DFT results

| formula | symmetry | functional | remark | formation energy per atom [eV/atom] | measured |
|---|---|---|---|---|---|
| AlIrZn$_2$ | #119 | DFT (LDA) | doubtful: it includes the strain energy of another functional's geometry | -0.38 | - |
| CaCdOTe | #186 | DFT-r2SCAN | - | -1.61 | - |
| VWIrAu | #47 | DFT (LDA) | - | -0.06 | - |
| CuCNO | #186 | DFT-r2SCAN | - | -0.17 | - |
| In$_4$Al$_2$NAs$_5$ | #6 | r²SCAN+D4 | doubtful: it includes the strain energy of another functional's geometry | -0.33 | - |
| Pb$_2$Si$_2$CGe$_3$ | #8 | PET-OMAD-S (machine-learned potential) | - | 0.44 | - |
| Sr2IrCu | R3m | optB88-vdW | - | -0.24 | - |
| Ca$_3$SbBr$_3$ | #221 | MACE-MPA-0 (machine-learned potential) | - | -1.81 | - |
| NaCdIrH$_6$ | #216 | vdW-DF2 | - | -0.27 | - |
| CdLaZnIn2 | I4mm | DFT-HSE06 | - | -0.45 | - |
| Ti$_4$Co$_7$Ni | #10 | PET-OMat-S (machine-learned potential) | - | -0.32 | - |
| ordered CdSe$_{0.75}$Te$_{0.25}$ | #166 | DFT-r2SCAN | - | -0.58 | - |
| In$_2$GaAsBi$_2$ | #44 | r²SCAN+D3(BJ) | doubtful: it includes the strain energy of another functional's geometry | -0.10 | - |
| cubic spinel zinc orthogermanate | - | r²SCAN+D3(BJ)-ATM | - | -1.73 | - |
| BaPH | #160 | DFT-PBEsol | - | -0.77 | - |
| aluminum orthovanadate | #63 | DFT-r2SCAN | - | -2.84 | - |
| BaIr2O6 | P-31m | vdW-DF2 | doubtful: it includes the strain energy of another functional's geometry | -1.58 | - |
| LiZn$_2$InSe$_4$ | #121 | DFT-HSE06 | - | -0.94 | - |
| Mg$_4$RhNi | #97 | OFR2 | - | -0.24 | - |
| chalcopyrite cadmium tin diarsenide | #122 | DFT-r2SCAN | - | -0.21 | formation enthalpy = -60.7 kJ/mol |
| ordered Al$_{0.5}$Ga$_{0.5}$N | #65 | DFT-r2SCAN | - | -1.09 | - |
| ordered Hf$_{1.5}$Ti$_{0.5}$CGe | #156 | PET-OMat-S (machine-learned potential) | - | -0.83 | - |
| TiSn$_2$ | #139 | DFT-HSE06 | doubtful: it includes the strain energy of another functional's geometry | -0.07 | - |
| BiAsTe$_2$S | #10 | rVV10 | - | -0.19 | - |
| OsRuSe$_4$ | #14 | DFT-r2SCAN | - | -0.40 | - |
| ordered Mg$_{0.5}$Cd$_{0.5}$Cu | #225 | DFT (LDA) | - | -0.05 | - |
| CaAlGeH | #156 | DFT-PBEsol | - | -0.50 | - |
| Ta$_2$CTe$_2$ | #166 | DFT-r2SCAN | doubtful: it includes the strain energy of another functional's geometry | -0.55 | - |
| tetragonal potassium azide | - | DFT (LDA) | doubtful: it includes the strain energy of another functional's geometry | -0.41 | formation enthalpy = -0.33 kcal/mol |
| Rb2PdOSe | Imm2 | r²SCAN+D3(BJ)-ATM | - | -1.03 | - |
| copper indium selenide | #121 | WC | - | -0.31 | CuInSe2 (I-42d): formation enthalpy = -200 kJ/mol, or -0.52 eV/atom |
| ordered Ba$_{0.5}$Sr$_{0.5}$PbO$_3$ | #44 | mBEEF | - | -1.92 | - |